ωB97M-V//ωB97X-D3(BJ) predicts that gaseous MnO2 (name: manganese dioxide) (remark: the doublet is spin-contaminated, so the true gap may differ much) has an electronic energy of the doublet relative to the quartet of 0.59 eV.

r2SCAN-D4//ωB97X-D3(BJ) predicts that gaseous WCl3Br⁻ (quartet, anion of: bromotrichlorotungsten) (remark: the doublet is spin-contaminated, so the true gap may differ much) has an electronic energy of the doublet relative to the quartet of 0.26 eV.